Simulation summary

- monoclinic GaTe(20-1) covered by hexagonal Ti3AlC2(0001): r2SCAN+rVV10 (remark: this method failed a lab check: work of separation) interfacial work of separation 2.19 J m⁻²
- Pt(001) in contact with Zr-terminated orthorhombic perovskite-structured SrZrO3(010): r2SCAN+rVV10 (remark: this method failed a lab check: a work of adhesion's change between two substrates) interfacial work of separation 1.70 J m⁻², Wad (capped at 2γ_metal) 1.70 J m⁻², θc 109 °
- cubic GeTe(100) covered by cubic RbH(100): r2SCAN+rVV10 interfacial work of separation 0.30 J m⁻², closest atomic contact across the interface 3.70 angstrom, dipole potential step across the interface -0.93 eV
- rhombohedral PdCoO2(0001) covered by hexagonal TaGe2(0001): r2SCAN+rVV10 interfacial work of separation 5.27 J m⁻², closest atomic contact across the interface 2.49 angstrom, work function difference (film minus the substrate) -0.02 eV
- cubic Bi4Ge3O12(110) covered by W(110) [Pm-3n]: r2SCAN+rVV10 (remark: this method failed a lab check: work of separation) interfacial work of separation 3.06 J m⁻²
- tetragonal Nb5Te4(110) covered by monoclinic Pd5B2(100): r2SCAN+rVV10 interfacial work of separation 1.71 J m⁻², closest atomic contact across the interface 2.50 angstrom, work function difference (film minus the substrate) 0.56 eV
- tetragonal LaSF(001) covered by orthorhombic TiGe2(111): r2SCAN+rVV10 (remark: this method failed a lab check: work of separation) interfacial work of separation 0.51 J m⁻²
- tetragonal Ca4Bi2O(001) covered by trigonal GaPO4(10-12): r2SCAN+rVV10 interfacial work of separation 1.49 J m⁻², closest atomic contact across the interface 2.09 angstrom, dipole potential step across the interface 2.68 eV
- Ag(001) in contact with zircon-structured ScPO4(100): r2SCAN+rVV10 (remark: this method failed a lab check: a work of adhesion's change between two substrates) interfacial work of separation 0.55 J m⁻², Wad (capped at 2γ_metal) 0.55 J m⁻², θc 125 °
- Pm-3m RuAl(111) on P21/m V2O5(001): r2SCAN+rVV10 (remark: this method failed a lab check: work of separation) interfacial work of separation 2.26 J m⁻²
- hexagonal MoSe2(0001) covered by hexagonal ZrTe(11-20): r2SCAN+rVV10 (remark: this method failed a lab check: work of separation) interfacial work of separation 0.38 J m⁻²
- C2/c ZrMo2O8(001) on P31c Si3N4(10-10): r2SCAN+rVV10 interfacial work of separation 1.28 J m⁻², closest atomic contact across the interface 1.65 angstrom, dipole potential step across the interface -0.41 eV